{"compound": "Tl4TeCl2", "space_group": "I-42d", "method": "r2SCAN+rVV10", "occupation n_6s per Tl atom": 1.8, "centroid of the occupied Tl 6s PDOS (E_VBM = 0) [eV]": -4.75, "occupation n_6p per Tl atom": 1.0, "occupation n_5s per Te atom": 1.7, "centroid of the occupied Te 5s PDOS (E_VBM = 0) [eV]": -10.21, "occupation n_5p per Te atom": 4.4}
{"compound": "FeRh₄CuAl₂", "space_group": "No. 123", "method": "DFT (r2SCAN)", "unscreened Drude plasma energy [eV]": 4.58, "energy of the lowest plasmon mode [eV]": 19.30, "solar absorptance at zero transmittance [%]": 43, "T_lum (film thickness 10 nm) [%]": 19, "spectral width of the hyperbolic regime [eV]": 0.00, "average interband dielectric loss factor ε″ over the 800–2500 nm band": 24}